Computed values

1. ScSe2Tl (R-3m), temperature: 900, carriers: electrons, doping: 19: r²SCAN AMSET peak σS² along the most favourable axis divided by σS² along the least favourable axis at equal n-type doping and 900 K 5.3, zT_max (n-type, 900 K, assumed κ_lat) 0.79, deformation potential Ξ of the conduction band 2.0 eV, electronic contribution to the dielectric constant as entered in AMSET 8.8, static relative permittivity supplied to AMSET 27.6, effective polar optical phonon energy 21 meV